DFT results

We ran a collision-limit estimate on PBE0-D3(BJ) on the gas-phase reaction Fe(nacnac)2 → Fe(nacnac) + nacnac (nacnac: N,N'-dimethyl-2,4-pentanediiminato) (remark: not checked against measurements; a ground state's spin is unsure) and found that its upper bound on log10(k∞/s⁻¹) at 200 °C is -28.0, its upper bound on log10(k∞/s⁻¹) at 300 °C is -19.4 and its upper bound on log10(k∞/s⁻¹) at 400 °C is -13.4.

We ran a collision-limit estimate on ωB97M-V//PBE0-D3(BJ) on the gas-phase reaction [Y(SMe)3]2 → 2 Y(SMe)3 (remark: not checked against measurements) and found that its upper bound on log10(k∞/s⁻¹) at 200 °C is -13.4, its upper bound on log10(k∞/s⁻¹) at 300 °C is -7.6 and its upper bound on log10(k∞/s⁻¹) at 400 °C is -3.7.

When the gas-phase reaction Mo(NtBu)2(NH2)2 → Mo(NtBu)2(NH2) + NH2 is calculated with a collision-limit estimate on ωB97M(2)//PBE0-D3(BJ) (remark: not checked against measurements), the upper bound on log10(k∞/s⁻¹) at 200 °C is -20.6, the upper bound on log10(k∞/s⁻¹) at 300 °C is -13.8 and the upper bound on log10(k∞/s⁻¹) at 400 °C is -9.0.

We ran a collision-limit estimate on PBE0-D3(BJ) on the gas-phase reaction NbF → Nb + F (remark: not checked against measurements; spin-orbit coupling is treated only roughly) and found that its upper bound on log10(k∞/s⁻¹) at 200 °C is -45.4, its upper bound on log10(k∞/s⁻¹) at 300 °C is -34.8 and its upper bound on log10(k∞/s⁻¹) at 400 °C is -27.4.

We ran a collision-limit estimate on ωB97M-V//PBE0-D3(BJ) on the gas-phase reaction NiF → Ni + F (remark: not checked against measurements; unsure, as CCSD(T) disagrees; a ground state's spin is unsure; the program warned about an electronic state) and found that its upper bound on log10(k∞/s⁻¹) at 200 °C is -30.7, its upper bound on log10(k∞/s⁻¹) at 300 °C is -22.6 and its upper bound on log10(k∞/s⁻¹) at 400 °C is -17.0.

When the gas-phase reaction Ba(allyl)2 → Ba(allyl) + allyl is calculated with a collision-limit estimate on ωB97M-V//PBE0-D3(BJ) (remark: not checked against measurements), the upper bound on log10(k∞/s⁻¹) at 200 °C is -8.7, the upper bound on log10(k∞/s⁻¹) at 300 °C is -3.9 and the upper bound on log10(k∞/s⁻¹) at 400 °C is -0.6.

When the gas-phase reaction GeH3(SH) → GeH3 + SH is calculated with a collision-limit estimate on ωB97M-V//PBE0-D3(BJ) (remark: not checked against measurements), the upper bound on log10(k∞/s⁻¹) at 200 °C is -18.4, the upper bound on log10(k∞/s⁻¹) at 300 °C is -12.2 and the upper bound on log10(k∞/s⁻¹) at 400 °C is -7.9.

When the gas-phase reaction GeHF3 → GeHF2 + F is calculated with a collision-limit estimate on PBE0-D3(BJ) (remark: not checked against measurements), the upper bound on log10(k∞/s⁻¹) at 200 °C is -39.1, the upper bound on log10(k∞/s⁻¹) at 300 °C is -29.2 and the upper bound on log10(k∞/s⁻¹) at 400 °C is -22.2.

We ran a collision-limit estimate on ωB97M(2)//PBE0-D3(BJ) on the gas-phase reaction ZnMe(NEtMe) → ZnMe + NEtMe (remark: not checked against measurements) and found that its upper bound on log10(k∞/s⁻¹) at 200 °C is -15.2, its upper bound on log10(k∞/s⁻¹) at 300 °C is -9.3 and its upper bound on log10(k∞/s⁻¹) at 400 °C is -5.1.

We ran a collision-limit estimate on r2SCAN-D4//PBE0-D3(BJ) on the gas-phase reaction TaF4(OtBu) → TaF3(OtBu) + F (remark: not checked against measurements) and found that its upper bound on log10(k∞/s⁻¹) at 200 °C is -47.1, its upper bound on log10(k∞/s⁻¹) at 300 °C is -35.7 and its upper bound on log10(k∞/s⁻¹) at 400 °C is -27.7.

When the gas-phase reaction [Zr(NHMe)4]2 → 2 Zr(NHMe)4 is calculated with a collision-limit estimate on ωB97M-V//PBE0-D3(BJ) (remark: not checked against measurements), the upper bound on log10(k∞/s⁻¹) at 200 °C is 4.2, the upper bound on log10(k∞/s⁻¹) at 300 °C is 7.3 and the upper bound on log10(k∞/s⁻¹) at 400 °C is 9.5.

When the gas-phase reaction ZnF2 → ZnF + F is calculated with a collision-limit estimate on r2SCAN-D4//PBE0-D3(BJ) (remark: not checked against measurements), the upper bound on log10(k∞/s⁻¹) at 200 °C is -37.3, the upper bound on log10(k∞/s⁻¹) at 300 °C is -27.8 and the upper bound on log10(k∞/s⁻¹) at 400 °C is -21.2.